Calculated properties

Task: estimate the r²SCAN result for alpha-SnS (at 1 GPa).
Answer: d_max from Sn to its first coordination shell 2.640 Å and ΔV/V -3.641 %